Computed values

LaYCr2O6 (No. 146), uniaxial [0001] strain of -1% by DFT (PBE) → unit cell dimension a 5.528 Å, length of lattice vector c 12.97 Å, crystallographic density Dx 6.206 g/cm^3, mean nearest-neighbour (NN) spacing 2.044 Å, min. Cr–1NN distance 1.966 Å, maximum first-shell bond length around chromium 1.995 Å
1T-tin(IV) selenide, uniaxial [1-100] strain of -1% by PBE+D3(BJ) → unit cell dimension a 3.814 Å, length of lattice vector c 6.034 Å, crystallographic density Dx 6.005 g/cm^3, mean nearest-neighbour (NN) spacing 2.719 Å, min. Sn–1NN distance 2.719 Å, maximum first-shell bond length around tin 2.731 Å [observed: unstrained SnSe2 (CdI2 type (C6), P-3m1): a = 3.811 Å; unstrained SnSe2 (trigonal, P-3m1): density = 6.01 g/cm³]